Computed values

NbLi$_{2}$F$_{6}$ in P-31m; HSE06 hybrid DFT; computed smallest valence-to-conduction band separation at the same k-point: 2.28 eV
Sn$_{4}$Pd$_{15}$Y in P4/mmm; the RPA on formation and cohesion (on r²SCAN's orbitals) (remark: from white Sn); E$_{f}$ (RPA): -0.65 eV atom⁻¹
FeScGeSe5 in P-1; r²SCAN+rVV10; heat of formation: -0.79 eV atom⁻¹
Cd4As2IBr in I-42m; r²SCAN+rVV10; incompressibility: 37 GPa
Au$_{2}$Ni$_{2}$Se$_{5}$ in P2/m; r²SCAN+rVV10; atomic volume: 21.6 Å³/atom
Bi$_{3}$GaAg$_{3}$Sc in Pm; r²SCAN+rVV10; atomic volume: 23.2 Å³/atom
hexagonal GaYO$_{3}$ in P6$_{3}$cm; r2SCAN meta-GGA; heat of formation: -2.99 eV atom⁻¹
Sc2HfSi in P63/mmc; r2SCAN meta-GGA; net spin moment: 0.61 μB per atom
Cu2MoO3 in P3, no spin; r2SCAN meta-GGA; atomic volume: 14.3 Å³/atom
PdNiCo$_{6}$ in Fm-3m; r2SCAN meta-GGA; modulus of rigidity (G): 78 GPa; Young's modulus of elasticity: 208 GPa
Ga$_{2}$Hf$_{2}$N in P3; r2SCAN meta-GGA; computed band-gap energy: 0.00 eV
Nb$_{4}$TiTe$_{2}$Se$_{6}$ in P6$_{3}$/mmc, double counting: fixed, kelvin: 600; PBEsol+DMFT at 600 K with a fixed double counting, paramagnetic; E$_{g}$ (DMFT, paramagnetic): 0.0 eV; ratio of the DMFT effective mass to the band mass: 2.10; Sommerfeld coefficient γ per formula unit from DMFT: 22.6 mJ/(mol K²); largest PM-state long-lived site magnetic moment along one axis calculated with DMFT: 0.82 μB; largest instantaneous local magnetic moment along one axis from DMFT: 1.72 μB
HfTiMn4 in R3m; r2SCAN meta-GGA; incompressibility: 56 GPa
Au2RuO6 in P21/m; r2SCAN meta-GGA; net spin moment: 0.00 μB per atom
Co$_{6}$CrTi$_{3}$Si$_{2}$ in P3m1, (11-20) face; r2SCAN meta-GGA; E$_{surf}$: 2.51 J/m^2
CoCuBa$_{2}$N$_{2}$ in P2$_{1}$/c; r2SCAN meta-GGA; calculated density: 5.69 g/cc; energy above the lowest-energy combination of other phases: -3 meV per atom; cohesion energy: 4.24 eV atom⁻¹
ThCeO$_{4}$ in P4/mmm; r2SCAN meta-GGA; net spin moment: 0.00 μB per atom
Al$_{3}$LuO$_{6}$ in P2$_{1}$/c; r2SCAN meta-GGA; heat of formation: -3.44 eV atom⁻¹
TiCrSrO$_{6}$ in I4/mmm; r2SCAN meta-GGA (remark: the magnetic order is undecided); largest atom-resolved magnetic moment: 0.09 μB; magnetic polarization J: 0.00 T; spin polarization ratio at the Fermi energy (absolute value): 70 %; FM stabilisation energy against the most favourable competing order: 1 meV per magnetic atom
Zr$_{2}$GeO$_{2}$ in P-1; r2SCAN meta-GGA; atomic volume: 15.7 Å³/atom
Zr$_{3}$N$_{4}$ in C2/m; diffusion Monte Carlo on cohesion (with LDA's fixed nodes, against r²SCAN); diffusion Monte Carlo correction to the cohesive energy: 0.12 eV atom⁻¹
Mg3MnFe4Mo4O16 in C2/m; r²SCAN+U; largest atom-resolved magnetic moment: 4.05 μB; magnetic polarization J: 0.00 T; FM stabilisation energy against the most favourable competing order: -249 meV per magnetic atom
TiIn$_{2}$CaO$_{6}$ in P2$_{1}$; r2SCAN meta-GGA; calculated density: 5.81 g/cc; energy above the lowest-energy combination of other phases: 80 meV per atom; cohesion energy: 5.43 eV atom⁻¹
CuYTeS in P3m1; AFQMC on cohesion (against r²SCAN+rVV10); cohesive energy correction ΔE$_{coh}$ from AFQMC: -0.14 eV atom⁻¹